Simulation summary

PBE0-D3(BJ) on r2SCAN+rVV10 geometries predicts that the reaction Si-N + NH3 → Si-NH2 + H-N of one molecule with one Si-N bond in Si3N4 (amorphous) (typical-bond average, N = 3) (remark: barely checked against measurements; a learned potential made the glass; probably about 0.2 eV too low, to judge by coupled cluster on molecules; many such bonds gave no path; at some sites the attacked bond doesn't fully break; at some sites a higher saddle may lie on the way) has a barrier height ΔE‡ relative to the infinitely separated molecule and glass of 2.40 eV. r2SCAN+rVV10 predicts that the reaction [C2H3O2]* + Ru(acac)2(CO)2 → [C2H3O2]Ru(acac)2(CO)* + CO (Ru(acac)2(CO)2 = bis(acetylacetonato)dicarbonylruthenium) at a full inhibitor layer of acetic acid (bound by AcOH + OH* → C2H3O2* + H2O; 3.4 per nm²), less one molecule per cell, on amorphous SiO2 with 4.1 OH per nm² (1.45 nm² cell) (remark: not checked against measurements; an unconfirmed saddle; one patch of a glass that a learned potential made; the slab has a lower form) has an ETS relative to the separated reactants of 1.61 eV and an Ea from the adsorbed state of 2.60 eV. r2SCAN+rVV10 gives the reaction [C2H5O]* + HfCp2Me2 → Me* + [C2H5O]Hf(C5H5)2Me (HfCp2Me2 = bis(cyclopentadienyl)dimethylhafnium) at a full inhibitor layer of ethanol (bound by EtOH → C2H5O* + ½ H2; 6.7 per nm²), less one molecule per cell, on bare W(110) (1.48 nm² cell) (remark: not checked against measurements; a higher saddle may lie on the way; an inhibitor lifts off the surface, over an unknown barrier; includes a rearrangement of the surface; the reference layer relaxed to a lower form; the top may be a constrained point on the way into the layer) an ETS relative to the separated reactants of 1.79 eV. optB88-vdW//r2SCAN+rVV10 predicts that the reaction Ru(tmm)(CO)3 → Ru(tmm)(CO)2* + CO* (Ru(tmm)(CO)3 = tricarbonyl(trimethylenemethane)ruthenium) at a full inhibitor layer of butanal (bound by butanal → C4H7O* + ½ H2; 3.8 per nm²), less one molecule per cell, on bare Ru(0001) slab (A = 1.57 nm² per cell) (remark: not checked against measurements; the inhibitors move aside, over an unknown barrier; the top may be a constrained point on the way into the layer) has an ETS relative to the separated reactants of -0.03 eV and a shift of the transition-state energy by the inhibitor, inhibited less uninhibited surface, each at its best site of 3.12 eV. RPBE//r2SCAN+rVV10 predicts that the reaction MoCp2H2 → MoH(C5H5)2* + H* (MoCp2H2 = bis(cyclopentadienyl)dihydridomolybdenum) on bare Mo(110) slab (A = 1.12 nm² per cell) (remark: r2SCAN+rVV10 missed its lab check on barriers; a lower path may exist; the saddle may be that of another motion) has an ETS relative to the separated reactants of -0.80 eV. rev-vdW-DF2//r2SCAN+rVV10 gives the reaction MoCl5 → MoCl4* + Cl* at a full inhibitor layer of butylphosphonic acid (bound by BuPO3H2 + OH* → PC4H10O3* + H2O; 5.4 per nm²), less one molecule per cell, on OH-terminated amorphous Al2O3 (7.2 OH nm⁻²) (A = 1.11 nm² per cell) (remark: not checked against measurements; an unconfirmed saddle; one patch of a glass that a learned potential made; the reference layer relaxed to a lower form; the slab has a lower form) an ETS relative to the separated reactants of 0.88 eV, an Ea from the adsorbed state of 2.09 eV and a shift of the transition-state energy by the inhibitor, inhibited less uninhibited surface, each at its best site of 2.29 eV. rev-vdW-DF2//r2SCAN+rVV10 gives the reaction [C5H4N]* + Hf(NMe2)4 → NMe2* + [C5H4N]Hf(NMe2)3* (Hf(NMe2)4 = tetrakis(dimethylamido)hafnium) at a full inhibitor layer of pyridine (bound by pyridine → C5H4N* + H*; 3.8 per nm²) on clean C54-TiSi2(001) surface (A = 1.57 nm² per cell) (remark: not checked against measurements; from a constrained structure, not a true saddle; the slab has a lower form) an ETS relative to the separated reactants of 2.91 eV and an Ea from the adsorbed state of 3.51 eV. ωB97M-V//r2SCAN+rVV10 gives the reaction O-H* + Ru(tmm)(CO)3 → O-Ru(CO)3(tmm·H)* (Ru(tmm)(CO)3 = tricarbonyl(trimethylenemethane)ruthenium) at a full inhibitor layer of bis(dimethylamino)dimethylsilane (bound by SiMe2(NMe2)2 + H* → SiC4H12N* + C2H7N; 1.7 per nm²) on OH-terminated amorphous HfO2 (6.7 OH nm⁻²) (A = 1.19 nm² per cell) (remark: not checked against measurements; one patch of a glass that a learned potential made) an ETS relative to the separated reactants of 1.67 eV, an Ea from the adsorbed state of 2.31 eV, a shift of the transition-state energy by the inhibitor, inhibited less uninhibited surface, each at its best site of 1.12 eV and a reaction energy with the products still adsorbed, referenced to the separated reactants of 0.96 eV. r2SCAN on r2SCAN+rVV10 geometries gives the reaction Si-O + HF → Si-F + H-O of one molecule with one Si-O bond in a-SiO2 with OH:Si = 1:6 (Si36O75H6 cell) (typical-bond average, N = 3) (remark: barely checked against measurements; the glass is a bond-switching model; probably about 0.2 eV too low, to judge by coupled cluster on molecules; at some sites the attacked bond doesn't fully break) a barrier height ΔE‡ relative to the infinitely separated molecule and glass of 1.05 eV and an activation energy relative to the molecule's lowest-energy state next to the bond of 1.13 eV. optB88-vdW//r2SCAN+rVV10 predicts that the reaction [C6H5S]* + Ru(EtCp)2 → EtCp* + [C6H5S]Ru(EtCp) (Ru(EtCp)2 = bis(ethylcyclopentadienyl)ruthenium) at a full inhibitor layer of benzenethiol (bound by PhSH → C6H5S* + ½ H2; 2.8 per nm²), less one molecule per cell, on pristine (100) surface of TiN (A = 1.78 nm² per cell) (remark: not checked against measurements; a lower path may exist; from a constrained structure, not a true saddle) has an ETS relative to the separated reactants of 1.93 eV. r2SCAN+rVV10 predicts that the reaction Ru(tmm)(CO)3 → Ru(tmm)(CO)2* + CO* (Ru(tmm)(CO)3 = tricarbonyl(trimethylenemethane)ruthenium) at a full inhibitor layer of acetic acid (bound by AcOH → C2H3O2* + ½ H2; 6.8 per nm²), less one molecule per cell, on bare Co(0001) slab (A = 1.47 nm² per cell) (remark: not checked against measurements; from a constrained structure, not a true saddle; the inhibitors move aside, over an unknown barrier; the top may be a constrained point on the way into the layer) has an ETS relative to the separated reactants of 1.46 eV and a shift of the transition-state energy by the inhibitor, inhibited less uninhibited surface, each at its best site of 4.14 eV. rev-vdW-DF2 on r2SCAN+rVV10 geometries predicts that the reaction Si-CH3 + NH3 → Si-NH2 + CH4 of one molecule with one Si-CH3 bond in amorphous SiCN:H with a hydrogen content of 39 at.% (simulation cell Si36N22C28H54) (site selected as typical, Si–C distance 1.87 Å, first shell of 1 N and 3 C for the attacked Si, 3 H and 1 Si for the leaving C, Si–C–neighbor angles 105°, 113°, 116°) (remark: barely checked against measurements; the glass is a bond-switching model; probably about 0.2 eV too low, to judge by coupled cluster on molecules) has a barrier height ΔE‡ relative to the infinitely separated molecule and glass of 2.21 eV and an activation energy relative to the molecule's lowest-energy state next to the bond of 0.85 eV.